DFT results

[DFT-PBEsol] Ca2BaBr6 (space group P-31m, No. 162): lowest optical phonon at the zone centre (negative if imaginary) = 19.59 cm⁻¹, mean electronic relative permittivity = 3.162, long-wavelength refractive index (mean over directions) = 1.778, birefringence (extraordinary less ordinary index) = -0.020
[DFT-PBEsol] AuRb2CsC4N4 (space group Cc, No. 9) (remark: doubtful: the cell isn't fully relaxed): electron effective mass = 2.98 m_e
[DFT-r2SCAN] HfBa2OS3 (space group Immm, No. 71): lowest optical phonon at the zone centre (negative if imaginary) = 14.63 cm⁻¹
[DFT-HSE06] Sn2Cs2Br5I (space group Amm2, No. 38): density = 4.076 g/cm³, mean distance to the nearest neighbour = 3.054 Å, lattice constant a = 5.897 Å, lattice constant b = 12.07 Å, lattice constant c = 11.79 Å, mean distance from Br to its nearest neighbour = 2.864 Å
[PET-OMat-S (machine-learned potential)] Al4ZnPdY2 (space group Amm2, No. 38): shear modulus (Hill average) = 47.47 GPa, Young's modulus (Hill average) = 119.9 GPa, Poisson's ratio (Hill average) = 0.263, longitudinal speed of sound in a polycrystal = 5.447 km/s, transverse speed of sound in a polycrystal = 3.089 km/s, elastic Debye temperature = 382.6 K
[HSE06+D3(BJ)] Ti3S3Se2Te (space group R3, No. 146), at 1 GPa: density of states within about 0.2 eV of the Fermi level = 0.147 states/eV per atom
[DFT-r2SCAN] Ag3AsO4 (space group P-43n, No. 218), (001) biaxial strain, ε∥ = +3%, ε⊥ = 0: mean distance to the nearest neighbour = 1.967 Å, shortest distance from Ag to its first shell of neighbours = 2.372 Å, longest distance from Ag to its first shell of neighbours = 2.478 Å
[DFT-r2SCAN] Al2Y6N (space group Fm-3m, No. 225): volume = 25 Å³/atom
[DFT-PBEsol] Ga2O3 (space group Pnnm): bulk modulus = 20 GPa [lab value: Ga2O3 (β, C2/m): bulk modulus 202 GPa]
[DFT-r2SCAN] Ga5InP3Sb3 (space group P3m1, No. 156), at 1 GPa: change in volume = -1.586 %
[MS-PBEl] Al3PtTi2 (space group P3m1, No. 156): formation energy = -0.4 eV/atom
[DFT-r2SCAN] Cu2SnSSe2 (space group Cmc21) (remark: without LO-TO splitting): highest zone-center phonon = 285 cm-1
[DFT (LDA)] Ti3Al (space group Pmmn): density of states within about 0.2 eV of the Fermi level = 0.992 states/eV per atom
[MACE-MPA-0 (machine-learned potential)] FeB-type HfSi (space group Pnma), +0.5% biaxial strain in the (100) plane: lowest optical phonon at the zone centre (negative if imaginary) = 88.59 cm⁻¹
[DFT-HSE06] Zn2CdMg2Te5 (space group R3m, No. 160): electron effective mass = 0.14 m_e
[MACE-MPA-0 (machine-learned potential)] IrCoNb10 (space group C2/m, No. 12): elastic Debye temperature = 316.0 K
[rSCAN] AgAuScY (space group F-43m, No. 216): calculated band gap = 0.0 eV
[DFT-PBEsol] TaK3S4 (space group I-43m, No. 217): formation energy = -1.2 eV/atom
[DFT-HSE06] PtZrSe2Te2 (space group P3m1, No. 156): calculated band gap = 0.0 eV
[DFT-PBEsol] CdNa2KH5 (space group Immm, No. 71), constrained to the KNa2MgH5 lattice (remark: without LO-TO splitting): highest zone-center phonon = 1476 cm-1
[DFT-PBEsol] orthorhombic perovskite TiMgO3: calculated band gap = 2.5 eV [lab value: TiMgO3 (R-3): band gap 3.7 eV (298 K)]
[PET-MAD-S 1.6 (machine-learned potential)] LuLa4 (space group R-3m, No. 166), at 2 GPa (remark: without LO-TO splitting): highest zone-center phonon = 87 cm-1
[PET-OMat-S+D3(BJ) (machine-learned potential)] Na4Ag2BrCl5 (space group Cmmm): formation energy = -1.6 eV/atom
[DFT-HSE06] LiKF2 (space group R-3m, No. 166): calculated smallest direct gap = 7.331 eV